DFT results

PET-OMAD-S (machine-learned potential) run on ullmannite-type IrBiTe finished: E_f = -0.22 eV/atom
rVV10 run on In2Ga2S3Se (space group R3m, rhombohedral), neutral Va_Se defect, 32-atom cell, chemical potentials of the pure elements finished: E_form = 2.68 eV
r²SCAN+SOC run on Yb3Cu4Si4 (space group C2/m, monoclinic) finished: average DOS within approximately ±0.4 eV of the Fermi level = 2.715 states/eV per atom
rVV10 run on HfVSe3Te (space group Cm, monoclinic), free-standing 2D crystal, 1 ML finished: calculated band gap = 0.00 eV
DFT (LDA) run on sphalerite (zinc sulfide), Rh_Zn defect, 3.7% Rh doping (remark: doubtful) finished: calculated largest energy gap near the Fermi level = 0.578 eV [experiment: ZnS (sphalerite, F-43m): band gap 3.8 eV (p-type)]
hybrid DFT (HSE06) run on TiNbSi4 (space group C2/m, monoclinic), (100) face, 20.4-Å-thick slab finished: average DOS within approximately ±0.2 eV of the Fermi level = 0.395 states/eV per atom
DFT (r2SCAN) run on chalcopyrite AgInS2 (space group I-42d), V substituting for Ag, 10% V finished: lattice parameter a = 5.908 angstrom, lattice parameter c = 11.27 angstrom, average distance from the dopant site to its 4 nearest neighbors = 2.426 angstrom, ΔV/V (per-atom volumes) = -0.146 %
PET-OMat-S (machine-learned potential) run on GaAl7N4P4 (space group Cm, monoclinic), neutral Va_P defect (site 4 of 4), 48-atom cell, chemical potentials of the pure elements finished: E_form = 1.34 eV
r²SCAN0 run on AlB2N3 (space group P63mc), Si substituting for Al, 25% Si (remark: doubtful) finished: calculated largest energy gap near the Fermi level = 2.143 eV
hybrid DFT (HSE06) run on MgZnO2 (space group Pna21, orthorhombic) finished: calculated band gap = 3.88 eV [experiment: Mg0.5Zn0.5O (alloy): band gap 4.5 eV (film, metastable solid solution)]
DFT-PBEsol run on Fe3Co3Pt2Ni2 (space group P4mm, tetragonal), (110) face, 7.9-Å-thick slab finished: surface energy = 2.47 J m-2
DFT (r2SCAN) run on Ca2Au4Zn3Sn (space group P-4m2), neutral Ca-on-Zn antisite (5-fold site), 30-atom cell finished: average nearest-neighbor outward relaxation at the defect site = 0.309 angstrom, maximum displacement of a host atom from its unrelaxed position = 0.432 angstrom
hybrid DFT (HSE06) run on BaIn2O4 (space group I41/amd, tetragonal), P_O defect, on 1 of 16 sublattice sites finished: calculated HOMO-LUMO gap = 0.973 eV, total spin moment per cell = 1 μ_B, largest atomic spin magnetic moment = 0.323 μ_B
TASK run on K2ScSbTe4 (space group P2/m, monoclinic), neutral Va_Sb defect, 32 atoms per supercell (remark: doubtful: a missing or small moment may come from starting with too little spin, or none) finished: calculated HOMO-LUMO gap = 0.000 eV
optPBE-vdW run on Sc5Bi4Se (space group I4/mmm, tetragonal) (remark: doubtful: it includes the strain energy of another functional's geometry) finished: E_f = -0.87 eV/atom
HSE12+SOC run on Sc3GeS2 (space group P-3m1, trigonal), (11-20) face, 3.7-Å-thick slab finished: average DOS within approximately ±0.2 eV of the Fermi level = 0.379 states/eV per atom
DFT-PBEsol run on SrV2O5 (space group Pmmn, orthorhombic), Fe_V defect, on 1 of 8 sublattice sites (remark: doubtful: it relaxed to a cell whose proportions differ from the given one's by over 8%) finished: energy of substitution = 3.03 eV
r²SCAN+rVV10 run on Cd3Hg3S2Te4 (space group Pm, monoclinic), neutral Cu_i defect, 24-atom cell, chemical potentials of the pure elements finished: E_form = 1.10 eV
DFT-PBEsol run on InGa2Al5N8 (space group C222, orthorhombic) finished: strong-absorption onset (α = 10 μm⁻¹) = 3.812 eV, spectral reflectance at 589 nm = 17.71 %, optical constant n at 589 nm = 2.453, k (589 nm) = 0.000, optical constant n at 193 nm = 2.699, k (193 nm) = 1.372
DFT (r2SCAN) run on Fe11Si5 (space group Pm-3m, cubic), Sn_Fe defect (next to 8 Fe), 4.55% Sn doping finished: lattice parameter a = 5.565 angstrom, average distance from the dopant site to its 8 nearest neighbors = 2.467 angstrom, ΔV/V (per-atom volumes) = 1.624 %
HISS run on WMo4S4Se6, As substituting for S (site 4 of 4) in a sheet, 12.5% As (remark: doubtful: the k-mesh, or the interpolation on it, may be too coarse) finished: WF = 6.16 eV
DFT (r2SCAN) run on Ga4AsSb3 (space group Cm), Al substituting for Ga (site 2 of 6), 12.5% Al finished: calculated largest energy gap near the Fermi level = 0.492 eV, calculated HOMO-LUMO gap = 0.492 eV [experiment: undoped GaAs0.25Sb0.75 (alloy, F-43m): band gap 0.68 eV (polycrystal, 300 K, optical)]
DFT-PBEsol run on PdAuAg4 (space group C2/m, monoclinic), (100) face, 17.0-Å-thick slab finished: surface energy = 1.21 J m-2
r²SCAN+D3(BJ) run on gold(I,III) chloride (space group Cmce, orthorhombic) finished: calculated band gap = 0.00 eV